{"formula": "orthorhombic MgRu6Ga5", "sg": "Immm, #71", "xc": "r²SCAN", "shear modulus of elasticity [GPa]": 95.6, "Young modulus [GPa]": 247, "Poisson's ratio": 0.29, "ρ_calc [g/cm3]": 9.86, "incompressibility K [GPa]": 196, "A^U": 0.33}
{"formula": "trigonal RbKNbCl6", "sg": "P-31c, #163", "xc": "r2SCAN+rVV10", "Nv at 300 K [cm⁻³]": 3.4e+20, "E(VB) − E(VB−1) in the spin channel of the valence-band maximum [eV]": 0.00, "splitting between the highest spin-up and highest spin-down valence states [eV]": 2.48}
{"formula": "Ra2H2Te", "sg": "I4/mmm", "xc": "r2SCAN shifted to the HSE06 gap + spin-orbit coupling", "real part of the refractive index at 589 nm with the electric field perpendicular to c": 2.39, "nc(589 nm)": 2.43}
{"formula": "rhombohedral EuNi6S8", "sg": "R-3, #148", "xc": "r²SCAN", "magnetic moment per atom [Bohr magnetons per atom]": 0.3}